First-principles data

With r2SCAN, we obtain for a sulfur atom occupying an oxygen lattice site (SO) in wurtzite beryllia (space group P6₃mc) an on-site magnetic moment of S in the +3 charge state, integrated over the PAW sphere of 0.45 Bohr magnetons and an on-site magnetic moment of S in the +1 charge state, integrated over the PAW sphere of 0.45 Bohr magnetons. With rev-vdW-DF2, we obtain for the band of the bend of OH bonded to Hf and Si (one mode per cell) at the reacting site after the step O-H* + HfCl4 → O-HfCl3* + HCl on α-cristobalite SiO₂(101) surface with 4.9 single silanol groups per nm² (A_cell = 1.6 nm²) (remark: such values missed their lab check in r2SCAN+rVV10; the product may have lower forms) a harmonic vibrational frequency of 1124 1/cm.